MgMnF5 (P-1, No. 2) by HSE06, on the structure from r²SCAN+U, of the electrons alone, at long wavelengths => Δn 0.062, optical refractive index 1.470
SrIn2As2(001) surface (P2/m, No. 10) by r2SCAN => specific surface energy 0.45 J m⁻²
ZnFeF4 (Cmmm) by r²SCAN+U => theoretical energy band gap 2.17 eV
A15 Ta3Sn by r2SCAN => theoretical energy band gap 0.00 eV [expt.: band gap 0 eV (A15, a metal, no gap)]
Mg4CdSe5 (R3m, No. 160) by r2SCAN => volumetric mass density 3.75 g/cm^3, formation energy with respect to competing phases 7 meV per atom, cohesion energy 3.38 eV atom⁻¹
Tl2CuAsO4 (P21, No. 4) by BSE on r²SCAN => X-ray linear dichroism (XLD) at the oxygen K edge 1.81 Mb, BSE core-exciton binding energy of the first O K-edge peak -0.9 eV
ZnP (Pbca, No. 61) by r2SCAN => volumetric mass density 4.66 g/cm^3, formation energy with respect to competing phases 43 meV per atom, cohesion energy 2.68 eV atom⁻¹
Y2AuTe (Cmcm, No. 63) by r²SCAN+rVV10 => net magnetic moment μ 0.00 μB per atom
Rb2GeS3 (C2/m) by r²SCAN+rVV10 => lattice contribution to the thermal conductivity along a at 300 K (Boltzmann transport, r2SCAN functional) 0.58 W/m-K, κ_ph(300 K) parallel to b from the Peierls–Boltzmann equation at the r²SCAN level 0.87 W/m-K, c-axis lattice thermal conductivity at 300 K from the Boltzmann transport equation with r2SCAN 0.54 W/m-K, phonon MFP at 50% of cumulative κ_L at 300 K from the Boltzmann transport equation with r2SCAN 6.9 nm, isotropic average of the lattice thermal conductivity tensor at 300 K without isotopic disorder (phonon Boltzmann equation, r2SCAN meta-GGA) 0.70 W/m-K, relative weight of four-phonon processes in the scattering of heat-conducting phonons at 300 K (r2SCAN Boltzmann transport) 25.0 %
Nd3NSe3 (Pnma) by HSE06 => average volume per atom 25.5 Å3/atom
Ti4VGe3 (P6322) by r2SCAN => average volume per atom 15.5 Å3/atom
FeIr (R-3m, No. 166) by PBEsol => maximum spin polarization of the phonon-limited current over all directions 0.00 %, magnitude of the mean spin polarization P of the phonon-limited conductivity 0.00 %, electron-phonon resistivity at 300 K along the direction of highest conductivity 9.19 uOhm cm